With HSE06, we obtain for V_Si near the interface of SiO$_{2}$ on the 4H polytype of SiC, (1$\bar{1}$00) face (1.0 Å into 4H-SiC from interface 1, site bonded to 3 C + 1 O) (remark: one site in one model; one charge is only metastable; includes a wider rearrangement of the stack; its rebonding leaves an atom further out short of a bond; not converged with the cell's size; this method missed its lab check) a -2/-3 CTL referenced to the 4H-SiC VBM of 3.77 eV, a -2/-3 transition level below the CBM of 4H-SiC of -0.64 eV, a defect level (-2/-3) above E$_{V}$ of a-SiO$_{2}$ of 5.92 eV, a (-2/-3) charge transition level below the CBM of amorphous SiO$_{2}$ of 1.55 eV, a -3/-4 CTL referenced to the 4H-SiC VBM of 3.48 eV and a -3/-4 transition level below the CBM of 4H-SiC of -0.35 eV.